Simulation summary

formula, symmetry, case, theory, result
orthorhombic NiTi₂O₅(001), No. 63, 14.8 Å film, LDA+U, valence band maximum below the vacuum level 5.67 eV
monoclinic ordered Ba₀.₅Sr₀.₅In₂P₂, No. 10, -, r2SCAN0, calculated Eg 1.51 eV